DFT results

Task: estimate the PBEsol result for B2 nickel monoaluminide (P = 4.5 GPa).
Answer: DOS within ~0.2 eV of EF 0.403 states/eV per atom and mean carrier speed at the Fermi energy 7.125 10⁵ m/s

Q: What does PBE give for AlTi6Sb (space group No. 187) (P = 7.5 GPa)?
A: The DOS within ~0.2 eV of EF is 1.004 states/eV per atom.

Q: What does PBE give for SnAu2InAg (space group No. 156) (P = 2 GPa)?
A: The DOS within ~0.2 eV of EF is 0.333 states/eV per atom.

Q: What does LDA give for Cu3SbS4 (space group No. 217)?
A: The DOS within ~0.2 eV of EF is 0.182 states/eV per atom.

Q: What does r²SCAN+rVV10 give for Fe2AsI (space group No. 187)?
A: The DOS within ~0.2 eV of EF is 1.020 states/eV per atom, the mean carrier speed at the Fermi energy is 2.421 10⁵ m/s, the spin polarization around the Fermi energy is -39.60 % and the largest single-site spin moment (m_max) is 2.649 μ_B.

Task: estimate the r²SCAN+rVV10 result for ZrSi2Nb2N5 (space group No. 160) (remark: doubtful).
Answer: DOS within ~0.2 eV of EF 0.339 states/eV per atom

Task: estimate the rev-vdW-DF2 result for MnPTe3 (space group No. 12).
Answer: DOS within ~0.2 eV of EF 0.441 states/eV per atom and largest single-site spin moment (m_max) 2.456 μ_B

Q: What does PBE give for SnHgSTe (space group No. 123) (P = 1.5 GPa)?
A: The DOS within ~0.2 eV of EF is 0.384 states/eV per atom and the mean carrier speed at the Fermi energy is 6.783 10⁵ m/s.